1. SrSbS2I (P21/m), (010) surface, 15.7 Å film: DFT-HSE06 ionization energy 5.65 eV
2. LaPdGa$_2$Si (C2, monoclinic), $\mathrm{In_{Si}}$ center, 1 in 5: DFT-r2SCAN substitution energy 0.33 eV
3. fluorite neptunia, (110) slab, 9.4 Å film: DFT-HSE06 net magnetic moment 1.00 μB/atom
4. Ga$_3$AlN$_3$P (Pm, monoclinic), neutral $\mathrm{V_{Ga}}$ center (site 3 of 3), 32-atom cell: revPBE0 calculated widest gap near the Fermi level 1.271 eV, calculated gap between filled and empty levels 0.854 eV, net spin moment of the cell 1 μB, largest spin moment on one atom 0.617 μB
5. wolfram (Pm$\bar{3}$n, cubic), (110) slab, 4.4 Å film: DFT-r2SCAN surface energy 3.76 J/m2; vs experiment: W (Im-3m): mean surface energy = 2.9 J/m² (crystal-vapour)
6. rhombohedral Ag2RhCl6 (R-3), neutral missing Rh atom, 36 atoms/cell: DFT (LDA) density of states within about 0.4 eV of the Fermi level 0.729 states/eV per atom
7. Co2Pd2Ni5, (100) film, about 10 Å thick (on the ordered crystal's own axes), with Fe for the outermost Co: DFT-PBEsol density of states within about 0.2 eV of the Fermi level 1.097 states/eV per atom, spin polarisation near the Fermi level -69.43 %, largest spin moment on one atom 3.181 μB
8. Cr$_4$Ru (I4/m, tetragonal), (100) slab, 9.6 Å film: DFT-r2SCAN calculated band gap 0.00 eV
9. Ba$_4$CaAg (P4/mmm, tetragonal), (110) slab, 11.6 Å film: DFT-r2SCAN density of states within about 0.2 eV of the Fermi level 1.290 states/eV per atom
10. ScHfAg (Pnma), (110) surface, 8.5 Å film: DFT-PBEsol surface energy 1.71 J/m2
11. YScAgIn (F$\bar{4}$3m, cubic), neutral $\mathrm{Y_{In}}$ center, 32-atom cell: r²SCAN+SOC density of states within about 0.4 eV of the Fermi level 0.902 states/eV per atom
12. Ti$_2$TaRu$_6$Al$_3$ (P$\bar{3}$m1, trigonal), neutral $\mathrm{V_{Ti}}$ center, 36-atom cell: vdW-DF-cx density of states within about 0.4 eV of the Fermi level 0.700 states/eV per atom
13. TaNi$_5$ (F$\bar{4}$3m, cubic), $\mathrm{Fe_{Ni}}$ center (16-fold site), 1 in 20: DFT-PBEsol substitution energy 0.57 eV
14. Hf$_2$Zr$_4$Si$_3$ (Amm2, orthorhombic): r²SCAN+SOC formation energy -0.79 eV/atom
15. Hf3TaS2Se6 (P2/m): rev-vdW-DF2 density of states within about 0.4 eV of the Fermi level 0.298 states/eV per atom
16. SnSi$_2$Ge$_3$ (P$\bar{4}$m2, tetragonal), $\mathrm{Bi_{Ge}}$ center (site 2 of 4), 1 in 12: DFT-HSE06 calculated gap between filled and empty levels 0.000 eV